Calculated properties

| formula | symmetry | system | functional | remark | ionization potential [eV] | measured |
|---|---|---|---|---|---|---|
| SnSi2CGe2 | Imm2 | (100) face, d_slab = 3.8 Å | LDA | - | 5.15 | - |
| stishovite (silica) | P42/mnm | (110) face, d_slab = 12.0 Å | PBE+D3 | - | 7.99 | SiO2 (amorphous): ionisation energy = 9.4 eV |
| ordered Sn0.25Si0.75 | Pmn21 | (100) face, 4.0 Å slab, dangling bonds saturated with H | rVV10 | - | 5.14 | - |
| zuktamrurite (iron diphosphide) | - | (010) face, d_slab = 14.1 Å | GGA-PBE | doubtful | 5.21 | - |